Computed values

VMoOsB6 [P3m1], no spin by r2SCAN meta-GGA -> B0 311 GPa
Rb4PtC16Cl6 [Cm] by r2SCAN+rVV10 -> B0 58 GPa
ZrGeP [P4/nmm] by r2SCAN meta-GGA -> B0 125 GPa
K2HAsO4 [P21] by r2SCAN meta-GGA -> B0 34 GPa
La3GdO4Cl4 [Pmm2] by r2SCAN meta-GGA -> B0 76 GPa
LiAlO2 [Fd-3m] by r2SCAN meta-GGA -> B0 170 GPa
TlCr(SeO4)2 [P-3] by r2SCAN+rVV10 -> B0 34 GPa
LaYF6 [Pmn21] by r2SCAN meta-GGA -> B0 107 GPa
LiCaN [P4/nmm] by r2SCAN meta-GGA -> B0 86 GPa
Cs2MnPdF6 [Fm-3m] by r2SCAN meta-GGA -> B0 72 GPa
Gd4N2Se3 [C2/m] by r2SCAN meta-GGA -> B0 69 GPa
Ir2S3 [Pbcn] by r2SCAN meta-GGA -> B0 191 GPa
PrOs4B4 [P42/n] by DFT (PBE) -> B0 256 GPa
Be3SiB2 [P-4m2] by r2SCAN meta-GGA -> B0 165 GPa
Co3Te8 [R-3] by r2SCAN meta-GGA -> B0 56 GPa
KLuSe2 [I41/amd], no spin by r2SCAN meta-GGA -> B0 44 GPa